Simulation summary

Q: What does r²SCAN give for VAm6O12 (space group R-3)?
A: The DOS at the Fermi level is 0.49 per eV per atom.

Q: What does r²SCAN give for In4Au2Ca3 (space group C2/m)?
A: The spectral reflectance R(λ) at 450 nm is 54 %, the spectral reflectance R(λ) at 550 nm is 63 %, the spectral reflectance R(λ) at 633 nm is 65 % and the spectral reflectance R(λ) at 650 nm is 64 %.

Task: estimate the r²SCAN result for Sn2Sr (space group P-3m1).
Answer: solar absorptivity of the opaque material 53 %, daylight transmittance of a 10 nm film 18 %, width of the energy range where the principal components of Re ε differ in sign 0.00 eV and interband ε_2 averaged over 800–2500 nm 10

Task: estimate the r²SCAN result for Pt3VMg2Sb3 (space group Cc).
Answer: Sb 5p PDOS per atom integrated over occupied states 3.9 and VBM-referenced center of mass of the occupied Sb 5p partial DOS -3.89 eV

Q: What does r²SCAN give for GaRhRu2Sc4 (space group R-3m)?
A: The interband ε_2 averaged over 800–2500 nm is 46.

Q: What does HSE06 give for AgCs2Cl3 (space group Pnma)?
A: The computed electronic band gap is 4.6 eV.

Q: What does r²SCAN give for RuNb2Ta3 (space group Imma)?
A: The computed electronic band gap is 0.0 eV.

Q: What does r²SCAN give for ZnRh3Fe2 (space group P4/mmm)?
A: The N_3d(E_F) of Fe in states/(eV·Fe atom) is 0.29, the N_4d(E_F) of Rh in states/(eV·Rh atom) is 0.13 and the N_3d(E_F) of Zn in states/(eV·Zn atom) is 0.006.

Q: What does r2SCAN+rVV10 give for HgTlCsCl6 (space group P312)?
A: The in-plane (ab) electron effective mass is 1.3 m0 and the effective mass of electrons along the crystallographic c axis is 1.2 m0.

Q: What does r2SCAN+rVV10 shifted to the HSE06 gap give for NpBa2KS5 (space group Immm)?
A: The computed excess of the optical onset over the energy gap is 0.26 eV, the threshold energy for direct absorption of 10 per micrometer is 2.27 eV, the direct absorption coefficient at 589 nm is 9.0 per μm and the limiting efficiency of a 0.5-micrometre-thick solar cell based on the direct absorption spectrum is 24.6 %.

Task: estimate the r²SCAN result for Hf2Ta2Ir (space group I4/mmm).
Answer: resistivity × MFP, worst axis 21.3 ×10⁻¹⁶ Ω m²

Q: What does r²SCAN give for Pb2TeO5 (space group C2/c)?
A: The Te–O nearest-neighbor distance is 1.90 Å and the Pb–O nearest-neighbor distance is 2.38 Å.